First-principles data

## La6PdSe5 (No. 12)
r²SCAN+rVV10 results
elastic constant (C46): 15.1 GPa